Task: estimate the GGA-PBEsol result for CaAlSiN<sub>3</sub> [Cc, no. 9].
Answer: hole self-trapping energy from the ab initio polaron equations 0.12 eV, self-trapped hole level depth from the polaron equations 0.58 eV, root-mean-square hole polaron radius 3.5 Å, maximum atomic displacement around the self-trapped hole 0.10 Å, electron self-trapping energy E<sub>ST</sub> (ab initio polaron equations) 0.00 eV and depth of the electron polaron eigenvalue below the CBM from the polaron equations 0.00 eV